DFT results

Hg₂Cd₂ZnSe₅ (I4̄m2)
functional: derived from DFT (r²SCAN)
r2SCAN mean-field band gap underlying one-shot GW: 0.32 eV

Zn2TeO5 (Cmcm)
functional: r²SCAN
calculated lowest direct bandgap: 1.89 eV

Nb₄O₅ (P4₂/nmc)
functional: GGA-PBEsol
bulk modulus K: 248 GPa

HfZr₅N₆ (C2/m)
functional: r²SCAN
bulk modulus K: 266 GPa

Ho₆CoBi₂ (P6̄2m)
functional: r²SCAN
elastic shear modulus: 28 GPa
modulus of elasticity: 73 GPa

Sc2Cr3Si4 (P41212)
functional: r²SCAN
net magnetic moment μ: 0.00 μ_B/atom

RaAlSi₅O₂N₇(021) surface (P1)
functional: r²SCAN
remark: may be polar
surface energy γ: 2.09 J m-2

HfNbC2 (R-3m), j: 0.0, double counting: fixed, bands: r2scan, kelvin: 600
functional: r²SCAN+DMFT at 600 K with J = 0 eV and a fixed double counting
magnetic-ion character at the poorer band edge in DMFT, set to 0 if gapless or if a wide band determines the gap: 0.00 %

SrCaSi (Pnma)
functional: r²SCAN+rVV10
bulk modulus K: 38 GPa

La₂MgO₄(100) surface (Cmce)
functional: r²SCAN
IP: 5.50 eV

P₄N₄F₈ (P2₁/c)
functional: r²SCAN+rVV10
bulk modulus K: 15 GPa

chalcopyrite CuAlSe2 (I-42d)
functional: derived from G0W0 from HSE06
band gap increase from HSE06 to G0W0: 0.07 eV

ScTi3N4 (R-3m)
functional: r²SCAN with the coupling to phonons
electronic specific heat coefficient γ calculated with r2SCAN: 10.13 mJ/(mol K²)

Pt₂V₈O₁₅ (C2/c)
functional: r²SCAN+U
ΔEf: -2.06 eV/atom

Mn4Co3 (I4/mmm), j: 0.38, double counting: fixed, bands: pbesol, kelvin: 600
functional: PBEsol+DMFT at 600 K with J = 0.38 eV and a fixed double counting
magnetic-ion character at the poorer band edge in DMFT, set to 0 if gapless or if a wide band determines the gap: 0.00 %

As2TeSe2 (C2/m)
functional: AMSET (on r²SCAN's bands)
μn in the cell: 164.6 cm²/Vs
hole mobility (μh) of the cell's absorber: 44.3 cm²/Vs